LaVN3 (space group P21/c) (temperature: 900, bands: hse06, carriers: electrons, doping: 19) was studied in AMSET without the carriers' screening of phonons (r²SCAN's bands fitted to HSE06's, with spin-orbit coupling), where its n-type carrier mobility at 900 K computed with AMSET equals 1 cm²/(V s), its electron mobility μ$_e$ at 900 K along the second-highest-mobility axis (AMSET) equals 1 cm²/(V s), its relative contribution of polar optical phonons to electron scattering in the pure crystal at 900 K equals 96 %, its Fröhlich scattering rate for electrons in the pristine material at 900 K equals 656.3 per ps, its electron mobility at n = 10¹⁹ cm⁻³ and 900 K (AMSET) equals 1 cm²/(V s) and its AMSET n-type conductivity at 900 K for n = 10¹⁹ cm⁻³ equals 1 S/cm.
Within AMSET without the carriers' screening of phonons (r²SCAN's bands fitted to HSE06's, with spin-orbit coupling), wurtzite-derived cadmium germanium nitride is found to have an n-type carrier mobility at 900 K computed with AMSET of 64 cm²/(V s), an AMSET-calculated power factor (PF) at 900 K, maximised over electron concentration of 4.7 μW/(cm K²), an AMSET thermopower at n = 10¹⁹ cm⁻³ and T = 900 K of -219 uV/K, a ZT at optimal n-type doping (T = 900 K, assumed κ$_L$) of 0.32, an electron mobility μ$_e$ at 900 K along the second-highest-mobility axis (AMSET) of 65 cm²/(V s) and a Fröhlich scattering rate for electrons in the pristine material at 900 K of 125.6 per ps.
Within AMSET, without screening, in r²SCAN with spin-orbit coupling, SnSr$_2$ (space group No. 62) (temperature: 900, carriers: electrons, doping: 19) is found to have an n-type carrier mobility at 900 K computed with AMSET of 26 cm²/(V s), an AMSET thermopower at n = 10¹⁹ cm⁻³ and T = 900 K of -339 uV/K and an AMSET-calculated power factor (PF) at 900 K, maximised over electron concentration of 12.6 μW/(cm K²).
NaInS2 (space group I-42d) was studied in AMSET without the carriers' screening of phonons (r²SCAN's bands fitted to HSE06's, with spin-orbit coupling), where its n-type carrier mobility at 900 K computed with AMSET equals 15 cm²/(V s), its AMSET-calculated power factor (PF) at 900 K, maximised over electron concentration equals 2.7 μW/(cm K²), its AMSET thermopower at n = 10¹⁹ cm⁻³ and T = 900 K equals -286 uV/K, its ZT at optimal n-type doping (T = 900 K, assumed κ$_L$) equals 0.21, its electron mobility μ$_e$ at 900 K along the second-highest-mobility axis (AMSET) equals 14 cm²/(V s) and its Fröhlich scattering rate for electrons in the pristine material at 900 K equals 309.3 per ps.
Within AMSET without the carriers' screening of phonons (r²SCAN's bands fitted to HSE06's, with spin-orbit coupling), In4Se3S (space group P63mc) is found to have an n-type carrier mobility at 900 K computed with AMSET of 102 cm²/(V s), an AMSET-calculated power factor (PF) at 900 K, maximised over electron concentration of 5.2 μW/(cm K²), an AMSET thermopower at n = 10¹⁹ cm⁻³ and T = 900 K of -202 uV/K, a ZT at optimal n-type doping (T = 900 K, assumed κ$_L$) of 0.37, an electron mobility μ$_e$ at 900 K along the second-highest-mobility axis (AMSET) of 95 cm²/(V s) and a Fröhlich scattering rate for electrons in the pristine material at 900 K of 90.9 per ps.
Within AMSET without the carriers' screening of phonons (r²SCAN's bands fitted to HSE06's, with spin-orbit coupling), Mg2ZnAs2 (space group P3m1) is found to have an n-type carrier mobility at 900 K computed with AMSET of 43 cm²/(V s), an AMSET-calculated power factor (PF) at 900 K, maximised over electron concentration of 30.0 μW/(cm K²), an AMSET thermopower at n = 10¹⁹ cm⁻³ and T = 900 K of -399 uV/K, a ZT at optimal n-type doping (T = 900 K, assumed κ$_L$) of 1.31, an electron mobility μ$_e$ at 900 K along the second-highest-mobility axis (AMSET) of 44 cm²/(V s) and a Fröhlich scattering rate for electrons in the pristine material at 900 K of 151.2 per ps.
pyrite-type MgSe$_2$ was studied in AMSET without the carriers' screening of phonons (r²SCAN's bands fitted to HSE06's, with spin-orbit coupling), where its n-type carrier mobility at 900 K computed with AMSET equals 6 cm²/(V s), its AMSET-calculated power factor (PF) at 900 K, maximised over electron concentration equals 15.6 μW/(cm K²), its AMSET thermopower at n = 10¹⁹ cm⁻³ and T = 900 K equals -544 uV/K, its ZT at optimal n-type doping (T = 900 K, assumed κ$_L$) equals 1.00, its electron mobility μ$_e$ at 900 K along the second-highest-mobility axis (AMSET) equals 6 cm²/(V s) and its Fröhlich scattering rate for electrons in the pristine material at 900 K equals 293.6 per ps.
W$_2$SnO$_8$ (space group No. 13) was studied in AMSET without the carriers' screening of phonons (r²SCAN's bands fitted to HSE06's, with spin-orbit coupling), where its n-type carrier mobility at 900 K computed with AMSET equals 2 cm²/(V s), its AMSET-calculated power factor (PF) at 900 K, maximised over electron concentration equals 2.0 μW/(cm K²), its AMSET thermopower at n = 10¹⁹ cm⁻³ and T = 900 K equals -418 uV/K, its ZT at optimal n-type doping (T = 900 K, assumed κ$_L$) equals 0.16, its electron mobility μ$_e$ at 900 K along the second-highest-mobility axis (AMSET) equals 2 cm²/(V s) and its Fröhlich scattering rate for electrons in the pristine material at 900 K equals 624.9 per ps.
Within AMSET without the carriers' screening of phonons (r²SCAN's bands fitted to HSE06's, with spin-orbit coupling), In$_2$ZnGeN$_4$ (space group No. 31) (temperature: 900, bands: hse06, carriers: electrons, doping: 19) is found to have an n-type carrier mobility at 900 K computed with AMSET of 102 cm²/(V s), an electron mobility μ$_e$ at 900 K along the second-highest-mobility axis (AMSET) of 101 cm²/(V s), a relative contribution of polar optical phonons to electron scattering in the pure crystal at 900 K of 96 %, a Fröhlich scattering rate for electrons in the pristine material at 900 K of 94.5 per ps, an electron mobility at n = 10¹⁹ cm⁻³ and 900 K (AMSET) of 77 cm²/(V s) and an AMSET n-type conductivity at 900 K for n = 10¹⁹ cm⁻³ of 124 S/cm.
Within AMSET without the carriers' screening of phonons (r²SCAN's bands fitted to HSE06's, with spin-orbit coupling), GaBe$_2$AgTe$_4$ (space group No. 121) is found to have an n-type carrier mobility at 900 K computed with AMSET of 55 cm²/(V s), an AMSET-calculated power factor (PF) at 900 K, maximised over electron concentration of 9.6 μW/(cm K²), an AMSET thermopower at n = 10¹⁹ cm⁻³ and T = 900 K of -304 uV/K, a ZT at optimal n-type doping (T = 900 K, assumed κ$_L$) of 0.63, an electron mobility μ$_e$ at 900 K along the second-highest-mobility axis (AMSET) of 49 cm²/(V s) and a Fröhlich scattering rate for electrons in the pristine material at 900 K of 75.9 per ps.
Within AMSET without the carriers' screening of phonons (r²SCAN's bands fitted to HSE06's, with spin-orbit coupling), defect chalcopyrite cadmium indium selenide is found to have an n-type carrier mobility at 900 K computed with AMSET of 67 cm²/(V s), an AMSET-calculated power factor (PF) at 900 K, maximised over electron concentration of 4.7 μW/(cm K²), an AMSET thermopower at n = 10¹⁹ cm⁻³ and T = 900 K of -215 uV/K, a ZT at optimal n-type doping (T = 900 K, assumed κ$_L$) of 0.33, an electron mobility μ$_e$ at 900 K along the second-highest-mobility axis (AMSET) of 71 cm²/(V s) and a Fröhlich scattering rate for electrons in the pristine material at 900 K of 136.3 per ps.
Within AMSET without the carriers' screening of phonons (r²SCAN's bands fitted to HSE06's, with spin-orbit coupling), ZnLi$_2$SiTe$_4$ (space group No. 121) is found to have an n-type carrier mobility at 900 K computed with AMSET of 31 cm²/(V s), an AMSET thermopower at n = 10¹⁹ cm⁻³ and T = 900 K of -354 uV/K, an electron mobility μ$_e$ at 900 K along the second-highest-mobility axis (AMSET) of 34 cm²/(V s), a Fröhlich scattering rate for electrons in the pristine material at 900 K of 150.8 per ps, a relative contribution of polar optical phonons to electron scattering in the pure crystal at 900 K of 92 % and an AMSET n-type conductivity at 900 K for n = 10¹⁹ cm⁻³ of 41 S/cm.
Mg2SnGeN4 (space group Pmn21) was studied in AMSET without the carriers' screening of phonons (r²SCAN's bands fitted to HSE06's, with spin-orbit coupling), where its n-type carrier mobility at 900 K computed with AMSET equals 55 cm²/(V s), its AMSET-calculated power factor (PF) at 900 K, maximised over electron concentration equals 4.5 μW/(cm K²), its AMSET thermopower at n = 10¹⁹ cm⁻³ and T = 900 K equals -231 uV/K, its ZT at optimal n-type doping (T = 900 K, assumed κ$_L$) equals 0.31, its electron mobility μ$_e$ at 900 K along the second-highest-mobility axis (AMSET) equals 50 cm²/(V s) and its Fröhlich scattering rate for electrons in the pristine material at 900 K equals 122.6 per ps.
Within AMSET without the carriers' screening of phonons (r²SCAN's bands fitted to HSE06's, with spin-orbit coupling), Bi$_3$SbO$_7$ (space group No. 2) is found to have an n-type carrier mobility at 900 K computed with AMSET of 1 cm²/(V s), an AMSET-calculated power factor (PF) at 900 K, maximised over electron concentration of 2.1 μW/(cm K²), an AMSET thermopower at n = 10¹⁹ cm⁻³ and T = 900 K of -477 uV/K, a ZT at optimal n-type doping (T = 900 K, assumed κ$_L$) of 0.18, an electron mobility μ$_e$ at 900 K along the second-highest-mobility axis (AMSET) of 1 cm²/(V s) and a Fröhlich scattering rate for electrons in the pristine material at 900 K of 886.8 per ps.
Within AMSET without the carriers' screening of phonons (r²SCAN's bands fitted to HSE06's, with spin-orbit coupling), CaCu2O4 (space group I41/a) is found to have an n-type carrier mobility at 900 K computed with AMSET of 3 cm²/(V s), an AMSET-calculated power factor (PF) at 900 K, maximised over electron concentration of 7.4 μW/(cm K²), an AMSET thermopower at n = 10¹⁹ cm⁻³ and T = 900 K of -514 uV/K, a ZT at optimal n-type doping (T = 900 K, assumed κ$_L$) of 0.55, an electron mobility μ$_e$ at 900 K along the second-highest-mobility axis (AMSET) of 4 cm²/(V s) and a Fröhlich scattering rate for electrons in the pristine material at 900 K of 200.4 per ps.
Within AMSET without the carriers' screening of phonons (r²SCAN's bands fitted to HSE06's, with spin-orbit coupling), Mg$_4$RbP$_3$ (space group No. 166) is found to have an n-type carrier mobility at 900 K computed with AMSET of 11 cm²/(V s), an AMSET-calculated power factor (PF) at 900 K, maximised over electron concentration of 14.3 μW/(cm K²), an AMSET thermopower at n = 10¹⁹ cm⁻³ and T = 900 K of -451 uV/K, a ZT at optimal n-type doping (T = 900 K, assumed κ$_L$) of 0.79, an electron mobility μ$_e$ at 900 K along the second-highest-mobility axis (AMSET) of 16 cm²/(V s) and a Fröhlich scattering rate for electrons in the pristine material at 900 K of 344.4 per ps.
Within AMSET without the carriers' screening of phonons (r²SCAN's bands fitted to HSE06's, with spin-orbit coupling), PbSnO$_3$ (lead metastannate) (space group No. 148) is found to have an n-type carrier mobility at 900 K computed with AMSET of 2 cm²/(V s), an AMSET-calculated power factor (PF) at 900 K, maximised over electron concentration of 7.3 μW/(cm K²), an AMSET thermopower at n = 10¹⁹ cm⁻³ and T = 900 K of -577 uV/K, a ZT at optimal n-type doping (T = 900 K, assumed κ$_L$) of 0.54, an electron mobility μ$_e$ at 900 K along the second-highest-mobility axis (AMSET) of 1 cm²/(V s) and a Fröhlich scattering rate for electrons in the pristine material at 900 K of 502.0 per ps.
Within AMSET without the carriers' screening of phonons (r²SCAN's bands fitted to HSE06's, with spin-orbit coupling), SnCaCl$_4$ (space group No. 12) is found to have an n-type carrier mobility at 900 K computed with AMSET of 1 cm²/(V s), an AMSET-calculated power factor (PF) at 900 K, maximised over electron concentration of 1.2 μW/(cm K²), an AMSET thermopower at n = 10¹⁹ cm⁻³ and T = 900 K of -491 uV/K, a ZT at optimal n-type doping (T = 900 K, assumed κ$_L$) of 0.10, an electron mobility μ$_e$ at 900 K along the second-highest-mobility axis (AMSET) of 0.0 cm²/(V s) and a Fröhlich scattering rate for electrons in the pristine material at 900 K of 2003.5 per ps.
chalcopyrite SnMgP$_2$ (temperature: 900, bands: hse06, carriers: electrons, doping: 19) was studied in AMSET without the carriers' screening of phonons (r²SCAN's bands fitted to HSE06's, with spin-orbit coupling), where its n-type carrier mobility at 900 K computed with AMSET equals 72 cm²/(V s), its electron mobility μ$_e$ at 900 K along the second-highest-mobility axis (AMSET) equals 72 cm²/(V s), its relative contribution of polar optical phonons to electron scattering in the pure crystal at 900 K equals 92 %, its Fröhlich scattering rate for electrons in the pristine material at 900 K equals 70.2 per ps, its electron mobility at n = 10¹⁹ cm⁻³ and 900 K (AMSET) equals 52 cm²/(V s) and its AMSET n-type conductivity at 900 K for n = 10¹⁹ cm⁻³ equals 84 S/cm.
Within AMSET without the carriers' screening of phonons (r²SCAN's bands fitted to HSE06's, with spin-orbit coupling), Zn$_2$CdMg$_2$Se$_5$ (space group No. 44) is found to have an n-type carrier mobility at 900 K computed with AMSET of 54 cm²/(V s), an AMSET-calculated power factor (PF) at 900 K, maximised over electron concentration of 4.3 μW/(cm K²), an AMSET thermopower at n = 10¹⁹ cm⁻³ and T = 900 K of -222 uV/K, a ZT at optimal n-type doping (T = 900 K, assumed κ$_L$) of 0.31, an electron mobility μ$_e$ at 900 K along the second-highest-mobility axis (AMSET) of 52 cm²/(V s) and a Fröhlich scattering rate for electrons in the pristine material at 900 K of 161.3 per ps.
W$_2$GaNaO$_8$ (space group No. 15) (temperature: 900, bands: hse06, carriers: electrons, doping: 19) was studied in AMSET without the carriers' screening of phonons (r²SCAN's bands fitted to HSE06's, with spin-orbit coupling), where its n-type carrier mobility at 900 K computed with AMSET equals 0.0 cm²/(V s), its electron mobility μ$_e$ at 900 K along the second-highest-mobility axis (AMSET) equals 0.0 cm²/(V s), its relative contribution of polar optical phonons to electron scattering in the pure crystal at 900 K equals 98 %, its Fröhlich scattering rate for electrons in the pristine material at 900 K equals 884.0 per ps, its electron mobility at n = 10¹⁹ cm⁻³ and 900 K (AMSET) equals 0.0 cm²/(V s) and its AMSET n-type conductivity at 900 K for n = 10¹⁹ cm⁻³ equals 1 S/cm.
ScVO$_8$Te$_2$ (space group No. 14) was studied in AMSET without the carriers' screening of phonons (r²SCAN's bands fitted to HSE06's, with spin-orbit coupling), where its n-type carrier mobility at 900 K computed with AMSET equals 0.0 cm²/(V s), its AMSET-calculated power factor (PF) at 900 K, maximised over electron concentration equals 0.1 μW/(cm K²), its AMSET thermopower at n = 10¹⁹ cm⁻³ and T = 900 K equals -577 uV/K, its ZT at optimal n-type doping (T = 900 K, assumed κ$_L$) equals 0.01, its electron mobility μ$_e$ at 900 K along the second-highest-mobility axis (AMSET) equals 0.0 cm²/(V s) and its Fröhlich scattering rate for electrons in the pristine material at 900 K equals 1722.0 per ps.
zircon lutetium vanadate was studied in AMSET without the carriers' screening of phonons (r²SCAN's bands fitted to HSE06's, with spin-orbit coupling), where its n-type carrier mobility at 900 K computed with AMSET equals 2 cm²/(V s), its AMSET-calculated power factor (PF) at 900 K, maximised over electron concentration equals 2.4 μW/(cm K²), its AMSET thermopower at n = 10¹⁹ cm⁻³ and T = 900 K equals -445 uV/K, its ZT at optimal n-type doping (T = 900 K, assumed κ$_L$) equals 0.18, its electron mobility μ$_e$ at 900 K along the second-highest-mobility axis (AMSET) equals 2 cm²/(V s) and its Fröhlich scattering rate for electrons in the pristine material at 900 K equals 727.4 per ps.
GaLaSe$_2$ (space group No. 6) was studied in AMSET without the carriers' screening of phonons (r²SCAN's bands fitted to HSE06's, with spin-orbit coupling), where its n-type carrier mobility at 900 K computed with AMSET equals 19 cm²/(V s), its AMSET-calculated power factor (PF) at 900 K, maximised over electron concentration equals 12.7 μW/(cm K²), its AMSET thermopower at n = 10¹⁹ cm⁻³ and T = 900 K equals -390 uV/K, its ZT at optimal n-type doping (T = 900 K, assumed κ$_L$) equals 0.69, its electron mobility μ$_e$ at 900 K along the second-highest-mobility axis (AMSET) equals 21 cm²/(V s) and its Fröhlich scattering rate for electrons in the pristine material at 900 K equals 180.3 per ps.